Calculated properties

| Compound | Symmetry | Theory | Smallest separation ΔE_min to the next band for near-edge hole states [eV] | Hole effective mass in the lightest direction [m₀] | Highest hole effective mass in any crystal direction [m₀] | Splitting between the top two valence bands at the VBM [eV] |
|---|---|---|---|---|---|---|
| LuBiO₂Cl₂ | P2₁/m, No. 11 | r2SCAN+D4 | 0.08 | 0.99 | 12.05 | 0.21 |
| tetrarooseveltite (BiAsO₄) | - | r2SCAN+D4 | 0.26 | 1.17 | 1.49 | 0.54 |